{"compound": "trigonal MgSiAs₂", "space_group": "P3m1, no. 156", "method": "DFT-PBE", "lowest optical phonon at the zone centre (negative if imaginary) [cm⁻¹]": 51.71}
{"compound": "ordered Zr₀.₅Ti₀.₅S₃", "system": "sheet", "method": "DFT (LDA)", "computed smallest direct gap [eV]": 0.512}